First-principles data

Crystal	Symmetry	Theory	K0 [GPa]
MgLu2O4	Fd-3m, No. 227	DFT-PBEsol	133
MgAl2HfO6	R3, No. 146	SevenNet-l3i5 (machine-learned potential)	179